First-principles data

M08-HX predicts that PbSrTe₂ (P3̄1m) has a calculated bandgap of 3.59 eV.

HSE06 gives the (110) face of HfMoNb₂ (P4/mmm) (6.8 Å thin film) a calculated bandgap of 0.00 eV.

PBEsol gives the (111) face of Cl₆PtTl₂ (Fm3̄m) (22.4 Å thin film) an electron affinity of 5.17 eV.

LDA predicts that the Sb_Bi defect in BiCSc₂Y (P2/m) (1/6 substitution) (remark: doubtful: it includes the strain energy of another functional's geometry) has an energy of substitution of -0.50 eV.